formula  case  method  remark  result
reaction Ir(hfac)(CO)2* → Ir(CO)2* + hfac* on Ir(111) precovered with 1.2 hfac per nm²  1.61 nm² cell, hfac: hexafluoroacetylacetonate  r2SCAN+rVV10//rev-vdW-DF2  the same calculation in rev-vdW-DF2 missed its lab check on clean surfaces' barriers; the barrier may be too high, as the path starts above the reactants' lowest state; DFT didn't follow the whole path  activation energy from the adsorbed reactant 1.02 eV; ETS relative to the gas-phase reactant -2.49 eV
splitting of surface-bound N2O into surface-bound N2 and O on the rhodium (111) surface already carrying 1.9 cyclopentadienyl ligands per square nanometer  supercell area of 1.57 nm²  rev-vdW-DF2  this method missed its lab check on clean surfaces' barriers  activation energy from the adsorbed reactant 0.07 eV; ETS − E(separately adsorbed products) 2.44 eV; ETS relative to the gas-phase reactant -0.69 eV
reaction Ru(CH2CHCHCH2)(PhEt)* → Ru(CH2CHCHCH)(PhEt)* + H* on Ru(10-15) precovered with 5.9 CO per nm²  1.69 nm² cell, PhEt: ethylbenzene  RPBE//rev-vdW-DF2  an adsorbed state may be short-lived  activation energy from the adsorbed reactant 0.67 eV
the reaction Ru(Cp)* → Ru* + (Cp)* on Al/Ru-terminated RuAl(110)  -  optB88-vdW//rev-vdW-DF2  the same calculation in rev-vdW-DF2 missed its lab check; a much lower path may exist; DFT didn't follow the whole path  activation energy from the adsorbed reactant 1.54 eV
Al(CH3)2Cl2(ads) → Al(CH3)Cl2(ads) + CH3(ads) on NiAl(100) with Al termination  -  optB88-vdW//rev-vdW-DF2  the same calculation in rev-vdW-DF2 missed its lab check; the barrier may be too low, as DFT didn't follow the whole path  activation energy from the adsorbed reactant 0.21 eV
reaction MoO2(acac)2* → MoO2(acac)* + acac* on Mo(321) precovered with 5.4 CO per nm²  1.67 nm² cell, acac: acetylacetonate  r2SCAN+rVV10//rev-vdW-DF2  the same calculation in rev-vdW-DF2 missed its lab check on clean surfaces' barriers; the surface itself rearranges; the layer rearranges into a higher form than its reference, and a lower one may exist; DFT didn't follow the whole path  activation energy from the adsorbed reactant 0.67 eV; ETS relative to the gas-phase reactant -4.79 eV
reaction C2* → 2 C* on Al/Cu-terminated θ-CuAl2(101)  -  rev-vdW-DF2  this method missed its lab check; the surface itself rearranges  activation energy from the adsorbed reactant 1.51 eV
the reaction CH2CH* → CH2C* + H* on Hf/N-terminated HfN(100)  -  optB88-vdW//rev-vdW-DF2  the same calculation in rev-vdW-DF2 missed its lab check  activation energy from the adsorbed reactant 1.30 eV